Calculated properties

Within r²SCAN+rVV10, amorphous Ge44Ga20Se36 (remark: a learned potential made the glass; this method failed its lab check; its conductivities tend to be low) is found to have a Allen-Feldman thermal conductivity at 300 K of 0.271 W/(m K) and a thermal diffusivity at 300 K of 0.172 mm²/s.